Calculated properties

Q: What does EV93 give for SnGa₃Au₄Ca₂ (space group P4̄m2, tetragonal)?
A: The average DOS within approximately ±0.4 eV of the Fermi level is 0.401 states/eV per atom.

Task: estimate the DFT (r2SCAN) result for a neutral gallium-on-gold antisite defect (GaAu) in SnGaAuZr (space group Pmmm, orthorhombic) (periodic cell with 32 atoms).
Answer: average DOS within approximately ±0.4 eV of the Fermi level 0.398 states/eV per atom

Task: estimate the DFT (PBEsol) result for a neutral missing oxygen atom (VO) (site 2 of 3) in OsSr₃O₆ (space group P1̄, triclinic) (periodic cell with 30 atoms).
Answer: average DOS within approximately ±0.4 eV of the Fermi level 0.314 states/eV per atom, near-E_F spin polarization 72.26 %, net spin magnetic moment per cell 8 μ_B and largest atomic spin magnetic moment 1.307 μ_B

Task: estimate the SG4 result for Cu₃SbTe₂Se₂ (space group C2, monoclinic).
Answer: average DOS within approximately ±0.4 eV of the Fermi level 0.398 states/eV per atom